First-principles data

At the r²SCAN+rVV10 level, Mg₁₇OsS₁₈ (Pmmm, orthorhombic) shows a modulus of rigidity of 57 GPa and a Young's modulus (Y) of 140 GPa.
According to DFT-PBEsol, AgBa₆S₅ (P3̄m1, trigonal) has a density ρ of 4.64 g/cc, a decomposition energy (negative if stable) of 55 meV atom⁻¹ and a DOS(EF) of 0.45 per eV per atom.
At the the study of adsorption in HSE06+D4 (starting from r²SCAN's structures) level, the (010) face of Cu₂GeS₃TeZn (Cm, monoclinic) (remark: at this coverage) shows a HSE06+D4 adsorption energy of hydrogen of 0.80 eV.
According to DFT-r2SCAN, the (010) face of Ga₂₄La₄Pt₉ (C2/m, monoclinic) has a work function Φ of 3.90 eV.
According to r²SCAN+U+rVV10, Li₂Ni₆O₇ (R3̄m, rhombohedral) has a density ρ of 6.04 g/cc and a decomposition energy (negative if stable) of 9 meV atom⁻¹.
According to DFT-r2SCAN, MnHfTe (P4/nmm) has a modulus of rigidity of 26 GPa and a Young's modulus (Y) of 64 GPa.
According to DFT-HSE06, Ba₉K₄Na₁₄O₁₈ (P4mm, tetragonal) has a calculated electronic band gap of 3.06 eV.
According to DFT-HSE06, Cu₂F₂H₃KO₈P₂ (C2/m, monoclinic) has a calculated electronic band gap of 4.22 eV.
According to DFT-r2SCAN, interstitial He in Hf2Cd2N (P-3m1) has a single-atom helium binding energy in the host of -2.13 eV, a lattice volume expansion due to a single helium interstitial of 9.3 Å^3 and a net cell magnetic moment change ΔM for one added He atom of 0.00 Bohr magnetons.
According to DFT-r2SCAN, the (110) face of Co₃Si₇ (Im3̄m, cubic) (non-spin-polarized) has a γ_surf of 1.73 J m⁻².
At the DFT-r2SCAN level, H₈K₂Zn₃ (P2₁/c, monoclinic) shows a volume per atom of 15.2 Å³ per atom.
According to DFT-r2SCAN, the (110) face of OPa₃ (Immm, orthorhombic) has a γ_surf of 1.46 J m⁻².